Calculated properties

With r2SCAN, we obtain for C2SY2 (space group C2/c) an E_f of -1.18 eV per atom.

Calculations on W2Mo3 (space group I4/mmm) with r2SCAN yield an E_f of 0.00 eV per atom.

With r2SCAN, we obtain for Ba3GeO5 (space group I4/mcm) an E_f of -2.74 eV per atom.

Calculations on AgCdCuSiTe4 (space group I-4) with r2SCAN yield an E_f of -0.23 eV per atom.

With r2SCAN, we obtain for Ba3GaO5 (space group I4/mcm) an E_f of -2.52 eV per atom.

With r2SCAN, we obtain for AgMgGaTe3 (space group C2221) an E_f of -0.57 eV per atom.

With r2SCAN+rVV10, we obtain for Bi3Pt2Te (space group P-3m1) an E_f of -0.30 eV per atom.

Calculations on Al2Fe5Ga (space group I4/mmm) with OFR2 yield an E_f of -0.15 eV per atom.

With r2SCAN, we obtain for CuRhTe4 (space group P2/m) an E_f of -0.26 eV per atom.

With r2SCAN, we obtain for Ag2In2S6Si (space group Cc) an E_f of -0.64 eV per atom.

With rev-vdW-DF2, we obtain for BiInSe3 (space group R-3m) (without spin polarization) an E_f of -0.43 eV per atom.

Calculations on GaInSe3 (space group P61) with HSE06 yield an E_f of -0.69 eV per atom.

With r2SCANh, we obtain for Cu3N5Sr6 (space group P42mc) an E_f of -0.60 eV per atom.

With r2SCAN+rVV10, we obtain for Pd3Bi (space group Pmma) an E_f of -0.26 eV per atom.

With r2SCAN, we obtain for In24O56PV7 (space group Fmm2) an E_f of -2.01 eV per atom.

Calculations on ReSc3Si3 (space group Pnma) with r2SCAN yield an E_f of -0.79 eV per atom.

Calculations on H4N2TeZn (space group P21) with r2SCAN+D4 yield an E_f of -0.24 eV per atom.

Calculations on Cu2HgS3SeSi (space group Cm) with r2SCAN yield an E_f of -0.46 eV per atom.

With r2SCAN, we obtain for Co5FeGa2 (space group I4/mmm) an E_f of -0.13 eV per atom.

With r2SCANh, we obtain for ordered In0.0625Ga1.75Al0.1875O3 (space group P1) an E_f of -2.21 eV per atom.

Calculations on HfRhCu2 (space group P4/mmm) with r2SCAN yield an E_f of -0.34 eV per atom.

With r2SCAN+rVV10, we obtain for BaBi2O4 (space group C2/m) an E_f of -1.88 eV per atom.

Calculations on RbAlI3 (space group P21/c) with r2SCAN+rVV10 yield an E_f of -1.12 eV per atom.

With HSE06, we obtain for HfO3Sn (space group Pbam) an E_f of -2.52 eV per atom.